{"compound": "PuSmN2Br", "space_group": "P21/m, #11", "method": "r2SCAN meta-GGA", "magnitude of the Pu spin magnetic moment with spin-orbit coupling, excluding 4f moments [μ_B]": 3.32}
{"compound": "NpTm2Rb2S6", "space_group": "C2/m, #12", "method": "r²SCAN+rVV10", "magnitude of the Np spin magnetic moment with spin-orbit coupling, excluding 4f moments [μ_B]": 2.77}
{"compound": "NpTm3Cs3S8", "space_group": "R-3m, #166", "method": "r²SCAN+rVV10", "magnitude of the Np spin magnetic moment with spin-orbit coupling, excluding 4f moments [μ_B]": 2.77}